{"compound": "Zr2TiAgN", "space_group": "P4/mmm", "method": "r2SCAN meta-GGA", "shear modulus μ [GPa]": 84.3, "elastic modulus [GPa]": 215, "ν": 0.27, "ρ [g/cm3]": 7.04, "bulk modulus under hydrostatic loading [GPa]": 158, "A^U": 0.26}
{"compound": "Rb2GaTe3O12", "space_group": "R-3m", "method": "r2SCAN meta-GGA", "orbital-resolved DOS at EF for Ga 4s (eV⁻¹ per Ga atom)": 0.00, "orbital-resolved DOS at EF for Ga 4p (eV⁻¹ per Ga atom)": 0.012, "orbital-resolved DOS at EF for Te 5s (eV⁻¹ per Te atom)": 0.001, "orbital-resolved DOS at EF for Te 5p (eV⁻¹ per Te atom)": 0.010, "orbital-resolved DOS at EF for O 2p (eV⁻¹ per O atom)": 0.48}
{"compound": "Au10Zn2Bi", "space_group": "Fmmm", "method": "r2SCAN meta-GGA", "absorption cross section per particle volume (C_abs/V) for a small sphere immersed in water, 400 to 700 nm [μm²/μm³]": 18, "absorption cross section per particle volume (C_abs/V) for a small sphere immersed in water, 700 to 1350 nm [μm²/μm³]": 3.7}
{"compound": "Sb3Se4", "space_group": "C2/m", "method": "r2SCAN+rVV10", "average imaginary part of the interband relative permittivity (800–2500 nm)": 18}
{"compound": "NASICON-type silver zirconium phosphate", "method": "r2SCAN meta-GGA", "Vzz(Ag) [×10²¹ V/m²]": -3.57, "quadrupole asymmetry parameter for silver": 0.00, "Vzz(Zr) [×10²¹ V/m²]": -0.72, "quadrupole asymmetry parameter for zirconium": 0.03, "magnitude of the Zr quadrupole coupling constant [MHz]": 3.07, "highest nuclear quadrupole resonance frequency of zirconium [MHz]": 0.920}
{"compound": "Pt2Cu2Zn7", "space_group": "Imm2", "method": "r2SCAN meta-GGA", "bare conduction-electron plasma energy Ep [eV]": 6.11, "lowest bare plasma energy over all polarisations [eV]": 5.22, "lowest-energy plasmon [eV]": 13.93, "plasmonic quality factor −ε1/ε2 at 633 nm": 0.75, "fraction of incident sunlight absorbed by an opaque specimen [%]": 30, "VLT (10 nm film) [%]": 32}
{"compound": "TlBa2LaCu2O7", "space_group": "Pmm2", "method": "r2SCAN+U", "average volume of thallium atoms by Bader partitioning [Å^3]": 19.9, "average volume of barium atoms by Bader partitioning [Å^3]": 22.3, "average volume of lanthanum atoms by Bader partitioning [Å^3]": 17.0, "average volume of copper atoms by Bader partitioning [Å^3]": 10.3, "average volume of oxygen atoms by Bader partitioning [Å^3]": 13.3}
{"compound": "CsSe2", "space_group": "C2/c", "method": "r2SCAN+rVV10", "enthalpy of formation [eV atom⁻¹]": -0.85}
{"compound": "La6Ru2Zn", "space_group": "C2/m", "method": "r2SCAN meta-GGA", "bare plasma frequency ωpl [eV]": 2.24, "RMS Fermi velocity [×10⁵ m/s]": 2.60, "ρ·λ [×10⁻¹⁶ Ω m²]": 28.3, "smallest intraband plasma frequency [eV]": 1.76, "plasma frequency along the direction where it is highest [eV]": 2.59, "resistivity–mean free path product along the best axis [×10⁻¹⁶ Ω m²]": 22.2}
{"compound": "Y2NiAu3Al4", "space_group": "P-4m2", "method": "r2SCAN meta-GGA", "Al 3p electron count per atom (filled states)": 2.5, "normalized first moment of the occupied Al 3p projected density of states about EF [eV]": -3.26}
{"compound": "YZrIr4", "space_group": "F-43m", "method": "r2SCAN meta-GGA", "absorption cross section per particle volume (C_abs/V) for a small sphere immersed in water, 400 to 700 nm [μm²/μm³]": 8.8, "absorption cross section per particle volume (C_abs/V) for a small sphere immersed in water, 700 to 1350 nm [μm²/μm³]": 3.0}
{"compound": "NbSe5", "space_group": "Cmcm", "method": "r2SCAN+rVV10", "Fermi-level density of states [per eV per atom]": 0.24}